Computed values

PBE gives the sodium lanthanum telluride NaLaTe$_{2}$ [R-3m] an E$_{f}$ of -1.41 eV per atom.
r2SCAN predicts that the yttrium iridium boride Y$_{2}$Ir$_{5}$B$_{4}$ [Cmmm] has a volume per atom of 14.0 Å^3/atom.